DFT results

Q: What does PBEsol give for cubic TlBa2TeO6 (space group Fm-3m, No. 225)?
A: The density is 7.53 g/cm³ and the states at Fermi level is 0.09 per eV per atom.

Q: What does r2SCAN give for tetragonal zinc germanium nitride (space group I-42d, No. 122)?
A: The density is 6.09 g/cm³, the energy above competing phases is 6 meV/atom and the cohesive energy is 4.06 eV/atom.

Q: What does r2SCAN give for tetragonal Y2CH (space group I41/amd, No. 141)?
A: The density is 4.80 g/cm³, the energy above competing phases is 67 meV/atom, the cohesive energy is 5.06 eV/atom and the states at Fermi level is 0.26 per eV per atom.

Task: estimate the r2SCAN+rVV10 result for hexagonal Al3BC (space group P63/mmc, No. 194).
Answer: density 2.86 g/cm³ and cohesive energy 5.24 eV/atom

Q: What does r2SCAN give for Li2MgO2 (space group P-3m1)?
A: The density is 2.77 g/cm³, the energy above competing phases is 29 meV/atom and the cohesive energy is 4.46 eV/atom.

Task: estimate the PBEsol result for orthorhombic La7RuPt2 (space group Cmc21, No. 36).
Answer: density 8.55 g/cm³ and states at Fermi level 1.07 per eV per atom

Q: What does r2SCAN+rVV10 give for L21 Pd2HfGa?
A: The density is 11.97 g/cm³, the energy above competing phases is 35 meV/atom, the cohesive energy is 5.42 eV/atom and the states at Fermi level is 0.53 per eV per atom.

Q: What does r2SCAN give for tetragonal NaSbN2 (space group I-42d, No. 122) (no spin)?
A: The density is 4.67 g/cm³.

Q: What does r2SCAN+rVV10 give for tetragonal KNaAgBi (space group P4/nmm, No. 129)?
A: The density is 5.89 g/cm³, the energy above competing phases is 141 meV/atom, the cohesive energy is 2.19 eV/atom and the states at Fermi level is 0.01 per eV per atom.

Q: What does r2SCAN give for TiVGe (space group I4/mmm)?
A: The density is 6.34 g/cm³, the cohesive energy is 5.04 eV/atom and the states at Fermi level is 0.52 per eV per atom.

Task: estimate the r2SCAN result for tetragonal Na2BaP2 (space group I4/mmm, No. 139).
Answer: density 3.29 g/cm³, energy above competing phases 18 meV/atom and cohesive energy 2.97 eV/atom

Task: estimate the r2SCAN result for monoclinic sodium plumbate (space group C2/m, No. 12).
Answer: density 6.41 g/cm³, energy above competing phases -109 meV/atom and cohesive energy 3.74 eV/atom